First-principles data

Within r2SCAN meta-GGA, neutral V_As (site 4 of 5) in Al3As5In5P3 in Pm (relative to the pure elements, supercell of 32 atoms) is found to have an E_form of 3.78 eV. The (110) surface of Y5PdTe4 in I4/m (13.4 Å film) was studied in r2SCAN meta-GGA, where its mean nearest-neighbour distance equals 2.890 Å, its slab thickness between the outermost nuclei equals 12.53 Å and its shortest interatomic distance d_min equals 2.584 Å. AuSn4Sb3 in Pmn21 was studied in DFT (PBEsol), where its E_form equals 0.05 eV atom⁻¹. Within r2SCAN+SOC, the (100) surface of SrRuIrSi2 in I-4m2 (12.5 Å film) is found to have a work function of 3.96 eV. Within r2SCAN+rVV10, Pd_Ni (site 1 of 3) in Fe4Ni3Pt in P4/mmm (1 out of 12) is found to have a N(E) within ~0.4 eV of EF of 0.609 states/eV per atom, a spin polarization ratio near the Fermi energy of -55.14 %, a cell spin magnetic moment of 56.19 Bohr magnetons and a maximum local spin moment of 3.074 Bohr magnetons. Br4Cd2Cl4KRb3 in Amm2 was studied in MS1, where its enthalpy of mixing ΔH_mix from the I4/mmm end members Rb2CdCl2Br2 and K2CdCl2Br2 equals 0.785 meV/atom. CdHgSe2Sn4Te4 in C2 was studied in HSE06 hybrid DFT (remark: doubtful: it includes the strain energy of another functional's geometry), where its E_form equals -0.27 eV atom⁻¹. Within r2SCAN meta-GGA, a (10-10)-oriented Au2MoPd2 surface in P-3m1 (t_film = 4.8 Å) is found to have a N(E) within ~0.2 eV of EF of 0.537 states/eV per atom.